First-principles data

CsDySeS [P63mc] was studied in r²SCAN+rVV10, where its theoretical density equals 5.62 g/cm^3 and its energy relative to competing phases equals 4 meV per atom.
Within r²SCAN, Zr7SiAs6 [R-3] is found to have a theoretical density of 6.52 g/cm^3, an energy relative to competing phases of 61 meV per atom, a cohesive energy of the solid of 5.62 eV per atom and a D(E_F) of 0.37 per eV per atom.
Within r²SCAN+rVV10, HfBaN2 [P4/nmm] is found to have a theoretical density of 8.05 g/cm^3 and a cohesive energy of the solid of 6.27 eV per atom.
Pt2Ni [P63/mmc] was studied in r²SCAN, where its theoretical density equals 17.55 g/cm^3, its energy relative to competing phases equals 76 meV per atom, its cohesive energy of the solid equals 5.40 eV per atom and its D(E_F) equals 0.81 per eV per atom.
W2Bi4TeO15 [P1] was studied in r²SCAN+U, where its theoretical density equals 8.90 g/cm^3 and its energy relative to competing phases equals 15 meV per atom.
PbTiTeO6 [P312] was studied in r²SCAN, where its theoretical density equals 6.27 g/cm^3, its energy relative to competing phases equals -23 meV per atom and its cohesive energy of the solid equals 4.91 eV per atom.
Ta2ScN2 [R-3m] was studied in r²SCAN, where its theoretical density equals 11.63 g/cm^3, its energy relative to competing phases equals 2 meV per atom, its cohesive energy of the solid equals 7.40 eV per atom and its D(E_F) equals 0.29 per eV per atom.
Within r²SCAN, OsIrAl3 [I4mm] is found to have a theoretical density of 11.26 g/cm^3, an energy relative to competing phases of 56 meV per atom, a cohesive energy of the solid of 5.94 eV per atom and a D(E_F) of 0.25 per eV per atom.
Within r²SCAN+U, Al4Cu3O8 [P-1] is found to have a theoretical density of 4.83 g/cm^3.
Within r²SCAN, NiLaB [P4/nmm] is found to have a theoretical density of 6.25 g/cm^3, an energy relative to competing phases of 49 meV per atom, a cohesive energy of the solid of 5.29 eV per atom and a D(E_F) of 0.54 per eV per atom.
In experiments on GaSrLiN2 (monoclinic), the density is 4.914 g/cm³ (173 K, calculated from X-ray cell). GaSrLiN2 [P-1] was studied in r²SCAN, where its theoretical density equals 4.90 g/cm^3, its energy relative to competing phases equals 18 meV per atom and its cohesive energy of the solid equals 3.88 eV per atom.
Within r²SCAN, TaHfGdO6 [Pna21] is found to have a theoretical density of 8.91 g/cm^3, an energy relative to competing phases of 13 meV per atom and a cohesive energy of the solid of 7.53 eV per atom.
As measured, V2O5 (Pmmn) has a density of 3.36 g/cm³ (293 K) and a cohesive energy of 5.6292 eV per atom (0 K). Within r²SCAN, vanadium pentoxide [Pnma] is found to have a theoretical density of 3.51 g/cm^3 and a cohesive energy of the solid of 5.80 eV per atom.
La4Nd2O9 [C2/m] was studied in r²SCAN, where its theoretical density equals 6.62 g/cm^3 and its energy relative to competing phases equals 12 meV per atom.
Within r²SCAN, PdCd2In [P63/mmc] is found to have a theoretical density of 9.16 g/cm^3, an energy relative to competing phases of 25 meV per atom, a cohesive energy of the solid of 2.47 eV per atom and a D(E_F) of 0.25 per eV per atom.
Within r²SCAN+rVV10, MgSi4C4O [P-3m1] is found to have a theoretical density of 3.26 g/cm^3, an energy relative to competing phases of 45 meV per atom and a cohesive energy of the solid of 6.30 eV per atom.
Within r²SCAN+rVV10, GaSO4F [C2/c] is found to have a theoretical density of 3.86 g/cm^3, an energy relative to competing phases of -13 meV per atom and a cohesive energy of the solid of 4.55 eV per atom.
Within r²SCAN, Sc2MgSb2Te [Immm] is found to have a theoretical density of 5.16 g/cm^3, an energy relative to competing phases of 102 meV per atom, a cohesive energy of the solid of 3.85 eV per atom and a D(E_F) of 0.06 per eV per atom.
Mg5GdSr5LiO12 [P21/m] was studied in HSEsol, where its theoretical density equals 5.03 g/cm^3 and its energy relative to competing phases equals 87 meV per atom.
Within r²SCAN, AlSi2As [I-42d] is found to have a theoretical density of 2.95 g/cm^3, an energy relative to competing phases of 373 meV per atom and a cohesive energy of the solid of 3.89 eV per atom.
Within r²SCAN, Be3Ac4O9 [Aem2] is found to have a theoretical density of 7.99 g/cm^3 and a cohesive energy of the solid of 6.53 eV per atom.
When SrSc2O4 (Pnma) is measured, the density is 4.59 g/cm³. Within r²SCAN, strontium scandate [Cmcm] is found to have a theoretical density of 4.56 g/cm^3, an energy relative to competing phases of 32 meV per atom and a cohesive energy of the solid of 6.63 eV per atom.
Within r²SCAN, GaRu3Ge2 [P212121] is found to have a theoretical density of 10.15 g/cm^3, an energy relative to competing phases of 10 meV per atom, a cohesive energy of the solid of 5.20 eV per atom and a D(E_F) of 0.45 per eV per atom.
La2PF2 [P-3m1] was studied in PBEsol, where its theoretical density equals 5.71 g/cm^3, its energy relative to competing phases equals 14 meV per atom and its D(E_F) equals 0.43 per eV per atom.
Ti2Th2AlRbO10 [P21/c] was studied in r²SCAN, where its theoretical density equals 6.43 g/cm^3, its energy relative to competing phases equals 67 meV per atom and its cohesive energy of the solid equals 6.86 eV per atom.
Ga2Ge2SeS [R3m] was studied in r²SCAN+rVV10, where its theoretical density equals 4.74 g/cm^3, its energy relative to competing phases equals 32 meV per atom and its cohesive energy of the solid equals 3.78 eV per atom.
Pt2Ti3C2 [R-3m] was studied in r²SCAN, where its theoretical density equals 10.48 g/cm^3, its energy relative to competing phases equals 93 meV per atom, its cohesive energy of the solid equals 6.70 eV per atom and its D(E_F) equals 0.38 per eV per atom.
Within optB86b-vdW, Mo3SClF23 [P1] is found to have a theoretical density of 3.11 g/cm^3.
In the lab, ZrSe2 (P-3m1) shows a density of 5.47 g/cm³ and a cohesive energy of 5.09 eV per atom (heats of formation). Within r²SCAN+rVV10, zirconium diselenide [Cmcm] is found to have a theoretical density of 5.15 g/cm^3 and a cohesive energy of the solid of 5.24 eV per atom.
Within r²SCAN+rVV10, GaCsO2 [I-42d] is found to have a theoretical density of 5.57 g/cm^3, an energy relative to competing phases of -119 meV per atom and a cohesive energy of the solid of 4.43 eV per atom.
Within r²SCAN, BiRu2NbZr4Ba [P4/nmm] is found to have a theoretical density of 7.79 g/cm^3, an energy relative to competing phases of 103 meV per atom, a cohesive energy of the solid of 5.61 eV per atom and a D(E_F) of 0.63 per eV per atom.
Within r²SCAN+D4, V2BiTe3I [P3m1] is found to have a theoretical density of 6.57 g/cm^3 and an energy relative to competing phases of 28 meV per atom.